Computed values

According to r2SCAN, Sc2C [P-3m1] (-1.5% biaxial strain in the (0001) plane) has an ε⊥ (normal to the (0001) plane) of 0.278 %.